Simulation summary

Cu2Pb3GeAs6 [P1] was studied in BEEF-vdW (remark: doubtful: it includes the strain energy of another functional's geometry), where its energy relative to the composition-weighted average of CuGe2As3 and CuPb2As3 in their Cc forms equals 10.56 meV atom⁻¹.